{"compound": "half-Heusler TaRuSb", "system": "(110) facet", "method": "the study of adsorption in HSE06+D4 (starting from r2SCAN+rVV10's structures)", "hydrogen adsorption energy E_ads at the HSE06-D4 level [eV]": -0.80}
{"compound": "As1 In1 Te3", "space_group": "P2₁/m, No. 11", "system": "(001) facet", "method": "the study of adsorption in HSE06+D4 (starting from r2SCAN+rVV10's structures)", "HSE06-D4 adsorption energy of CO [eV]": -0.12}
{"compound": "barium hafnium oxide (Ba₄Hf₃O₁₀)", "space_group": "I4/mmm, No. 139", "method": "an optimally tuned hybrid (PBE-based)", "SR exact-exchange weight from optimal tuning [%]": 25.2, "Wannier spread Ω of the orbital used for tuning [Å²]": 1.55}
{"compound": "silver magnesium gallium telluride (AgMgGaTe₃)", "space_group": "Cm, No. 8", "system": "(010) facet", "method": "band alignment in G0W0 (on r2SCAN's bands)", "G0W0 ionization potential of the most stable surface [eV]": 5.77, "G0W0 electron affinity [eV]": 4.49}
{"compound": "rubidium copper selenide (RbCuSe₄)", "space_group": "P2₁2₁2₁, No. 19", "method": "DFT-r2SCAN", "shear modulus μ [GPa]": 11, "Young modulus [GPa]": 26}
{"compound": "HoCoNi", "space_group": "Imma", "method": "DFT-r2SCAN", "bulk elastic modulus [GPa]": 121}
{"compound": "lead titanium oxide (Pb₉TiO₁₁)", "space_group": "P4, No. 75", "system": "(212) facet", "method": "r2SCAN+rVV10", "surface energy γ [J/m²]": 0.46}
{"compound": "hafnium titanium nitride (Hf₂TiN₂)", "space_group": "R3̄m, No. 166", "system": "(011̄8) facet", "method": "DFT-r2SCAN", "surface energy γ [J/m²]": 2.02}
{"compound": "In15 S48 Sb1 Sc16", "space_group": "P1, No. 1", "method": "HSE06+D3", "magnetic moment [μ_B/atom]": 0.00}
{"compound": "ordered CuIn₀.₅Al₀.₅SeS", "space_group": "C2, No. 5", "method": "DFT-r2SCAN", "cell volume per atom [Å³/atom]": 21.3}
{"compound": "scandium titanium nitride (Sc₃TiN₄)", "space_group": "R3̄m, No. 166", "method": "DFT-r2SCAN", "shear modulus μ [GPa]": 182, "Young modulus [GPa]": 432}
{"compound": "Bi1 C1 Y3", "space_group": "Pm3̄m, No. 221", "method": "DFT-r2SCAN", "formation enthalpy [eV per atom]": -0.68}